Simulation summary

r2SCAN+rVV10 shifted to the HSE06 gap run on K2AgSnCl8 (space group P-1, #2) finished: refractive index n for 589 nm light polarised at 48° to the c axis = 1.72, n (λ = 589 nm, E at 41° to b) = 1.91, n (λ = 589 nm, E at 51° to b) = 2.01
r2SCAN shifted to the HSE06 gap run on Sr2HfO4 (space group Pbam, #55) finished: refractive index along the a axis at 589 nm = 1.91, index of refraction along b at a wavelength of 589 nm = 1.91, refractive index along the c axis at 589 nm = 1.96
r2SCAN shifted to the HSE06 gap run on Sr5Mn2N6 (space group C2/c) finished: refractive index n for 589 nm light polarised at 35° to the c axis = 2.82, index of refraction along b at a wavelength of 589 nm = 3.01, 589 nm refractive index along an indicatrix axis inclined at 23° to a = 2.98
r2SCAN+rVV10 shifted to the HSE06 gap run on Pb(PF6)F (space group P-1, #2) finished: n (λ = 589 nm, E at 22° to b) = 1.58, refractive index n for 589 nm light polarised at 51° to the c axis = 1.61, 589 nm refractive index along an indicatrix axis inclined at 22° to a = 1.62
r2SCAN+rVV10 shifted to the HSE06 gap run on RbNa2NpBr6 (space group R3, #146) finished: refractive index perpendicular to the c axis at 589 nm = 1.71, refractive index along the c axis at 589 nm = 1.72
r2SCAN shifted to the HSE06 gap run on AgB3O5 (space group Pna21) finished: refractive index along the a axis at 589 nm = 1.69, index of refraction along b at a wavelength of 589 nm = 1.74, refractive index along the c axis at 589 nm = 1.71
r2SCAN shifted to the HSE06 gap run on Ca4SnS5 (space group I4/mmm, #139) finished: refractive index perpendicular to the c axis at 589 nm = 3.08, refractive index along the c axis at 589 nm = 2.62
r2SCAN shifted to the HSE06 gap run on Sb2(SO4)3 (space group R-3) finished: refractive index perpendicular to the c axis at 589 nm = 1.77, refractive index along the c axis at 589 nm = 1.69
r2SCAN shifted to the HSE06 gap run on FeSi4As4 (space group P1) finished: refractive index n for 589 nm light polarised at 30° to the c axis = 4.49, n (λ = 589 nm, E at 32° to b) = 4.59, 589 nm refractive index along an indicatrix axis inclined at 43° to a = 4.93
r2SCAN shifted to the HSE06 gap run on M-fergusonite praseodymium orthoniobate finished: index of refraction along b at a wavelength of 589 nm = 2.07, refractive index at 589 nm nearly parallel to a* = 2.11, refractive index n for 589 nm light polarised at 6° to the c axis = 2.16
r2SCAN shifted to the HSE06 gap + SOC run on SrAg2PbBr6 (space group R-3, #148) finished: refractive index perpendicular to the c axis at 589 nm = 2.12, refractive index along the c axis at 589 nm = 2.17
r2SCAN+rVV10 shifted to the HSE06 gap run on BaErCuTe2Se (space group Cmcm, #63) finished: refractive index along the a axis at 589 nm = 3.13, index of refraction along b at a wavelength of 589 nm = 3.21, refractive index along the c axis at 589 nm = 3.06
r2SCAN+U shifted to the HSE06 gap run on Ag2FeF5 (space group Immm, #71) finished: refractive index along the a axis at 589 nm = 1.70, index of refraction along b at a wavelength of 589 nm = 1.76, refractive index along the c axis at 589 nm = 1.78
r2SCAN+rVV10 shifted to the HSE06 gap run on C6H12O6 (space group P21) finished: refractive index n for 589 nm light polarised at 31° to the c axis = 1.59, index of refraction along b at a wavelength of 589 nm = 1.60, 589 nm refractive index along an indicatrix axis inclined at 48° to a = 1.61
r2SCAN shifted to the HSE06 gap run on disilver carbonate (space group P21/m, #11) finished: 589 nm refractive index along an indicatrix axis inclined at 26° to a = 1.96, index of refraction along b at a wavelength of 589 nm = 2.11, refractive index n for 589 nm light polarised at 30° to the c axis = 2.15
r2SCAN+U shifted to the HSE06 gap run on Ba2VO4 (space group Pnma, #62) finished: refractive index along the a axis at 589 nm = 2.01, index of refraction along b at a wavelength of 589 nm = 1.98, refractive index along the c axis at 589 nm = 1.98